Computed values

| crystal | space group | case | method | remark | result |
|---|---|---|---|---|---|
| Ba | Cmcm | r2SCAN structure, axes a < c < b | GGA-PBEsol | the structure isn't fully relaxed; the lattice has imaginary phonons at 295 K in one or more functionals | mean Fermi velocity 2.83 ×10⁵ m/s |
| neutral Sb atom interacting with a neutral Re atom in vacuum | - | lowest electronic state found, unrestricted calculation | scalar-relativistic r2SCAN | spin-contaminated, so the true ground state's may differ | net number of unpaired spins (0.45 Å apart) 0.00; net number of unpaired spins (1.8 Å apart) 0.00; net number of unpaired spins (2.2 Å apart) 2; net number of unpaired spins (2.4 Å apart) 4 |
| non-crystalline Si3N4 with 4.3 surface NH2 and 4.3 surface NH per square nanometer | - | reaction N-H* + LaCp3 → N-La(C5H5)2* + CpH (LaCp3 = tris(cyclopentadienyl)lanthanum), 1.16 nm² of surface per supercell | ωB97M-V//r2SCAN+rVV10 | r2SCAN+rVV10 missed its lab check on barriers; crowded by its periodic images; its edge-sharing tetrahedra may be unusually reactive; one patch of a glass that a learned potential made; the slab has a lower form | activation barrier (from the adsorbed state) 1.21 eV; transition-state energy (relative to the separated reactants) -0.48 eV |
| SiC | P63mc | recoiling C atom, 4H polytype, on one of the polytype's inequivalent sites, bonded to 4 Si, 192-atom cell at 0 K, kicked about 3° off the line of one of its bonds, towards that neighbour, 3° from pointing at a bonded neighbour, 68° from the c axis, on a line that passes 0.1 Å from the Si atom 1.9 Å ahead, one trajectory after a recoil of 42.8 eV | PBEsol on r2SCAN geometries | not checked against measurements | energy stored in the relaxed damage 14.98 eV |
| missing O atom near the interface of amorphous HfO2 with amorphous In2O3 | - | 2.4 Å into the amorphous In2O3 from interface 1, total charge +2, reaction: H in the O vacancy + H on a nearby anion → the vacancy + H2 | r2SCAN + transition-state theory with a kT/h prefactor | one path at one site in one model; may include a change elsewhere in the stack; not checked against measurements | log10 of the zero-point-corrected reverse rate per second (at 125 °C) 10.5; log10 of the zero-point-corrected reverse rate per second (at 400 °C) 11.7 |
| clean Mo(110) surface | - | F atom (in C4F4; bonded to C; one of 2 alike) of reacted hexafluorobutadiene (split into C4F4 (on Mo) and 2 × F (on Mo)), at a coverage of 0.89/nm² | PBEsol ΔSCF on r2SCAN+rVV10 geometries | its lab check passed, but had no case like this; other products may be lower | core-level F 1s binding energy (from the Fermi level, calibrated to one measured line) 686.10 eV |
| NMe3 adsorbed on bare α-MoO3(010) | - | coverage 0.77 per nm², intact | RPBE-D3//r2SCAN+rVV10 | the gap nearly closes, so it's sensitive to the cell and method | adsorption energy (negative if bound) -0.51 eV |
| gas-phase reaction SnMe3(OSiH3) → SnMe3 + OSiH3 | - | - | CCSD(T)//PBE0-D3(BJ) | not checked against measurements | bond dissociation enthalpy at 298 K 435.3 kJ/mol |
| amorphous Al2O3 with 7.2 OH per nm² | - | reaction O-H* + MoCl5 → O-MoCl4* + HCl at a full inhibitor layer of (dimethylamino)trimethylsilane (bound by SiMe3(NMe2) + H* → SiC3H9* + C2H7N; 2.7 per nm²), less one molecule per cell,, 1.11 nm² cell, gas at 10 Pa | transition-state theory on rev-vdW-DF2//r2SCAN+rVV10 | not checked against measurements; one patch of a glass that a learned potential made; the slab has a lower form; with estimated vibrations | log10 of the reverse rate constant in s⁻¹ (400 °C) 12.3; log10 of the reaction probability per collision (400 °C) 0.0 |
| In2O3 (amorphous) | - | O atom (bonded to 4 In at 2.14 to 2.23 Å) (the lower in coupling of 2 such), quenched structure 3, no defects | HSE06 on r2SCAN geometries | such values missed their lab check; a learned potential made the glass | quadrupole coupling C_Q of ¹⁷O -1.88 MHz |
| cluster of 4 Ag atoms on a single layer of 1T-HfS2 | - | before reaction with the surface | r2SCAN+rVV10 in VASP | this method missed its lab check | energy of the heaped or upright form less the flat-lying form -0.53 eV |
| 0.25 ML O(fcc)/Ir(111)-(2×2) | - | Ta atom (bonded to 5 N) of intact adsorbed Ta(NMe2)5, at a coverage of 0.98/nm² | r2SCAN+rVV10 | at best metastable, as a reacted form is lower | shortest bond length Ta-N 1.98 Å; longest bond length Ta-N 2.08 Å; height above the adsorbate-free surface's top heavy atom 3.3 Å |
| the aqueous equilibrium [Fe(H2O)6]³⁺ + NO3⁻ ⇌ [Fe(NO3)(H2O)5]²⁺ + H2O | - | ligand, in any protonation state: nitrate | r2SCAN-D4/SMD//B3LYP-D4 with no outer waters | the same calculation in ωB97M-V/SMD missed its lab check; the method's mean absolute error on like measurements is 8.8 log units | log10 of the binding constant at 25 °C 7.4 |
| interstitial O in amorphous InGaZnO4 of low density (5.24 g/cm³) | - | at a site where it rests at charge 0 as a peroxide ion, with O bonded to Ga at 1.89 Å, Zn at 2.11 Å, and O bonded to Ga at 1.93 Å, Zn at 2.18 Å, Fermi level at the conduction band minimum, against ½O2 | HSE06 (relaxed in HSE06) | a learned potential made the glass; not checked against measurements, and a related check on crystals missed; one site in one model; a lower form of another sort isn't counted | formation energy (charge -1) 0.41 eV |
| clean W(110) surface | - | reaction Hf(NMe2)4 → C8H23HfN4* + H* (by C-H scission; Hf(NMe2)4 = tetrakis(dimethylamido)hafnium) at a full inhibitor layer of C6H6 (bound by C6H6 → C6H5* + ½ H2; 2.7 per nm²), less one molecule per cell,, surface cell area 1.48 nm², p = 10 Pa | transition-state theory on r2SCAN+rVV10 | not checked against measurements; assumes that the H is carried off; with estimated vibrations | log10 of the net rate per site in s⁻¹, ignoring competing reactions (150 °C) 2.8; log10 of the net rate per site in s⁻¹, ignoring competing reactions (250 °C) 1.0; log10 of the net rate per site in s⁻¹, ignoring competing reactions (350 °C) -0.2 |
| ordered Hf0.5Zr0.5O2 | Pc | titanium-on-hafnium substitution, polar orthorhombic phase, Hf and Zr in alternate (001) planes, charge -1, spin 1/2, about C1 symmetry, nucleus: Ti with 7 O at 2.03 to 2.42 Å, part of the defect and with the most spin | HSE | transition-metal guests' couplings missed their lab check; much of the isotropic part may be the PAW potential's error; the orbital term is left out, and may be large | isotropic ⁴⁷Ti hyperfine coupling a 44.3 MHz |
| SiH2Cl2 adsorbed on bare C54-TiSi2(001) | - | coverage 0.64 per nm², intact | r2SCAN+rVV10 | not checked against measurements; the thin slab distorts; the surface is metastable, as it has a lower form; at best metastable, as a reacted form is lower in r2SCAN+rVV10 | adsorption energy (negative if bound) -1.30 eV |
| the gas-phase dissociative electron attachment e⁻ + Ru(EtCp)Me(CO)2 → Ru(EtCp)(CO)2 + CH3⁻ | - | - | r2SCAN-D4//ωB97X-D3(BJ) | not checked against measurements | thermochemical threshold energy at 0 K 2.28 eV |
| clean Co(0001) surface | - | reaction Ru(EtCp)2 → Ru(EtCp)* + EtCp* (Ru(EtCp)2 = bis(ethylcyclopentadienyl)ruthenium) at a full inhibitor layer of 3-hexyne (bound by hexyne → C6H9* + ½ H2; 3.4 per nm²), surface cell area 1.47 nm², p = 10 Pa | transition-state theory on optB88-vdW//r2SCAN+rVV10 | not checked against measurements; a surface atom is drawn up, over an unknown barrier; from a constrained structure, not a true saddle; with estimated vibrations | log10 of the rate constant of the reaction from the adsorbed state in s⁻¹ (250 °C) -41.1 |
| Al1 As1 | F-43m | (110) APB, with in-plane displacement from the ideal configuration, normal strain ε_⊥ = +3%, including work against constant σ_⊥, fault repeat distance 31 Å | TASK on r2SCAN geometries | not checked against measurements | calculated band gap narrowing 0.620 eV; valence band edge relative to the perfect crystal's 0.473 eV; conduction band edge relative to the perfect crystal's -0.147 eV |
| aqueous cleavage of the Hf-O bond of Hf(OH)3-OTi(OH)3 (a cluster model of doped or mixed HfO2) by HF | - | microsolvated by 3 extra waters, 1 mol/L etchant, metal binds the entering ligand first | ωB97M-V/SMD//B3LYP-D4 | this method missed its lab check; includes the metal's uptake of water; the metal may hold too few waters; forms with a further bridge, which can be much lower, were left out | Gibbs energy of the reactant complex relative to the separated reactants (25 °C) -57.6 kJ/mol; Gibbs energy of the first transition state relative to the separated reactants (Hf-F forms, 25 °C) -26.5 kJ/mol; Gibbs energy of the first intermediate relative to the separated reactants (with the bond whole and a new group other than water on the metal, 25 °C) -96.3 kJ/mol; Gibbs energy of the second transition state relative to the separated reactants (H transfer, 25 °C) -47.6 kJ/mol; Gibbs energy of the second intermediate relative to the separated reactants (with the bond whole and a new group other than water on the metal, 25 °C) -74.5 kJ/mol; Gibbs energy of the third transition state relative to the separated reactants (Hf-O breaks, 25 °C) -26.3 kJ/mol |
| monoclinic ZrO2 | P21/c | W on Zr's site, net spin 0 μB at charge +2 and 1 μB at charge +1 | HSE | the host also self-traps holes; such values missed their lab check | emission width at 0 K (hole capture at charge +1) 0.54 eV |
| S⁻ production by DEA to gas-phase OsS2 with OsS as the neutral fragment | - | - | ωB97M-V//ωB97X-D3(BJ) | not checked against measurements; unsure, as CCSD(T) disagrees | thermochemical threshold energy at 0 K 2.50 eV |
| F⁻-assisted hydrolysis of the Si–O bond in SiF3-OSi(OH)3 (SiO2 cluster model) in aqueous solution | - | 3 additional explicit water molecules, 1 M etchant, associative mechanism | ωB97M-V/SMD//B3LYP-D4 | this method missed its lab check | Gibbs energy of the reactant complex relative to the separated reactants (25 °C) 4.5 kJ/mol; Gibbs energy of the first transition state relative to the separated reactants (Si-O forms and 2 H transfers, 25 °C) 27.1 kJ/mol; Gibbs energy of the intermediate relative to the separated reactants (adduct, 25 °C) -27.4 kJ/mol; Gibbs energy of the product complex relative to the separated reactants (25 °C) -19.9 kJ/mol |